Simulation summary

We ran r²SCAN on Li2PbPuS4 (space group P2/m) and found that its formation energy from the elements is -1.4 eV/atom.
When BaAlAs2 (space group Immm) is calculated with r²SCAN+rVV10, the average volume per atom is 27 Å^3/atom.
We ran r²SCAN+rVV10 on Ca2Cl5I2Rb3 (space group I4/mmm) and found that its conduction-band effective mass parallel to the ab plane is 0.38 m_0 and its electron effective mass along c is 0.41 m_0.
We ran r²SCAN+rVV10 on Nb2PS10Tl (space group Pc) and found that its mean atoms-in-molecules (AIM) basin volume for Tl is 32.5 Å³, its mean atoms-in-molecules (AIM) basin volume for Nb is 12.1 Å³, its mean atoms-in-molecules (AIM) basin volume for P is 9.5 Å³ and its mean atoms-in-molecules (AIM) basin volume for S is 25.3 Å³.
When HfPt9Sc2 (space group P4/mmm) is calculated with r²SCAN, the optical absorption per unit volume of a small spherical particle in water between 400 and 700 nm is 6.8 μm²/μm³ and the optical absorption per unit volume of a small spherical particle in water between 700 and 1350 nm is 3.3 μm²/μm³.
When ScVFe4 (space group F-43m) is calculated with HSE06, the computed energy band gap is 0.0 eV.
When AgFPbS (space group P4/nmm) is calculated with r²SCAN, the formation energy from the elements is -1.2 eV/atom.
We ran r²SCAN on Ca6Ag3Sn5 (space group Cm) and found that its bulk modulus K is 46 GPa.